r²SCAN+rVV10 predicts that a surface Ta atom (bonded to 10 Ta, and to O of the adsorbate; 0.1 Å above the adsorbate-free surface's top heavy atom; one of 3 alike) beside reacted CO2 (split into CO (on Ta) and O (on Ta)) on pristine Ta(110) (coverage 0.81 per nm²) (remark: other products may be lower) has a lower end of the Ta–Ta bond-length range of 2.80 Å, a longest Ta–Ta bond length of 3.31 Å and a substrate–adsorbate bond distance d(Ta–O) of 2.05 Å.